Simulation summary

We ran PBEsol on Si: silicon with 1 Cu, 1 Si and 2 H added, in charge state +1, structure 9c94a3 and found that its net change in energy since the start is -1.42 eV.